Calculations on a (100)-oriented VOF3 surface in P21/c, #14 (F-terminated, with O beneath, from the bulk band edges) with r2SCAN+rVV10 yield an electron affinity χ of 6.45 eV.

With r2SCAN with HSE06 band edges, we obtain for a vacancy on the Zn sublattice (VZn) in ZnWN2 in P63/mmc, #194 (reservoirs: phases into which the host would decompose) (remark: Its formation energy is below zero at every Fermi level, so either the crystal takes up this defect in bulk, or a competing phase that would limit it isn't listed) a defect formation energy E^f for a mid-gap Fermi level of -1.39 eV.